First-principles data

compound & case & theory & effective coordination number of C & mean bond length of C [Å] \\
\hline
(Si, C)-codoped rock-salt AlN with 8.33% of the cations replaced by Si and 8.33% of the anions by C & stress-free, one quasi-random Al44Si4C4N44 cell & r²SCAN+rVV10 & 5.9 & 1.996 \\